First-principles data

When [Pt(NH3)4]²⁺(aq) (square-planar geometry, singlet state) is calculated with B3LYP-D4/C-PCM with 12 explicit outer waters, the Pt–NH₃ distance (mean) is 2.071 angstrom, the number of hydrogen bonds accepted from the solute by outer-shell water molecules is 8 and the number of hydrogen bonds donated to the solute by outer-shell water molecules is 0.00.